First-principles data

According to PBE, neutral interstitial Li in α-LiSiNO (32-atom host supercell, chemical potentials taken from the elemental phases) has a defect formation energy of 2.72 eV.
At the RPBE level, WMoP₃As (space group Cm, No. 8) shows an average DOS within approximately ±0.4 eV of the Fermi level of 0.366 states/eV per atom.
According to LAK, the (112̄0) facet of TiSiC₂ (space group R3m, No. 160) (9.6 Å thick) has a CBM depth below vacuum of 3.38 eV.
At the HSE06@PBE level, Li₂TaPO₆ (space group R3, No. 146) shows a calculated largest eigenvalue gap in the neighborhood of the Fermi level of 5.548 eV and a calculated gap between the highest occupied and lowest unoccupied levels of 5.548 eV.
According to r2SCAN, an isolated sheet of β-gallium(II) sulfide (space group P6₃/mmc, No. 194) (layer count 3) has an ionisation energy of 6.05 eV. When GaS (P63/mmc) is measured, the ionisation energy is 6.5 eV.
According to PBE, the (110) facet of Li₂AgPd (space group Fm3̄m, No. 225) (8.4 Å thick) has a calculated bandgap of 0.00 eV.
According to PBE, a neutral Li vacancy (5-fold site) in Li4AlTaO6 (space group Amm2) (36-atom cell) has a M_tot per cell of 1 Bohr magnetons and a largest on-site spin moment of 0.230 Bohr magnetons.
At the r2SCAN+D3(BJ) level, a neutral P vacancy (site 3 of 3) in In3GaAl2P6 (space group P-4m2) (24-atom cell) (remark: doubtful) shows a M_tot per cell of 0.158 Bohr magnetons and a largest on-site spin moment of 0.014 Bohr magnetons.
At the HSE06@PBE level, the (112̄0) facet of CdZn₂Te₃ (space group P3m1, No. 156) (8.9 Å thick) shows an ionisation energy of 5.75 eV.
At the r2SCAN+rVV10 level, a neutral vacancy on the Sn sublattice (site 4 of 5) in CdSn₅S₆ (space group Pm, No. 6) (supercell size: 24 atoms) shows an average displacement of first-nearest-neighbor atoms away from the defect site of 0.153 angstrom and a largest host-atom relaxation distance of 0.532 angstrom.
According to PBE, Mg₅ZnO₆ (space group P31m, No. 157) has an average volume per atom of 12.2 Å3/atom.
At the PBEsol level, neutral antisite P on the As sublattice in CrPAs (space group C2/m, No. 12) (supercell size: 36 atoms) shows an average DOS within approximately ±0.4 eV of the Fermi level of 0.371 states/eV per atom.
According to LDA, a neutral vacancy on the Si sublattice (next to 2 Ge and 2 Si) in SnGeSi₄ (space group Imm2, No. 44) (30-atom host supercell, chemical potentials taken from the elemental phases) (remark: doubtful: it includes the strain energy of another functional's geometry) has a defect formation energy of 3.17 eV.
At the LDA level, the neutral N interstitial in MnS (manganese(II) sulfide) (space group R3̄m, No. 166) (supercell size: 28 atoms) shows a M_tot per cell of 0.997 Bohr magnetons and a largest on-site spin moment of 4.338 Bohr magnetons.
At the PBEsol level, the (110) facet of fcc cesium (10.7 Å thick) shows a mean nearest-neighbor separation of 5.277 angstrom, a height difference between the highest and lowest nuclei in the film of 7.916 angstrom and a shortest interatomic contact of 5.277 angstrom.
According to PBE, the (10-10) surface of HgTe (space group P3221) (9.6 Å film) has a mean nearest-neighbor separation of 2.734 angstrom, a height difference between the highest and lowest nuclei in the film of 9.105 angstrom and a shortest interatomic contact of 2.686 angstrom.